First-principles data

Compound, System, Functional, Remark, Shortest O–Hf bond [Å], Longest O–Hf bond [Å]
clean m-HfO2(001), "surface O atom (bonded to 2 Hf; 0.2 Å below the adsorbate-free surface's top heavy atom) beside reacted SiCl4 (split into Cl3Si (on Hf and O) and Cl (on Hf)), coverage 0.95 per nm²", r2SCAN+rVV10, "the surface is metastable, as it has a lower form; includes a rearrangement of the slab; other products may be lower", 1.95, 2.00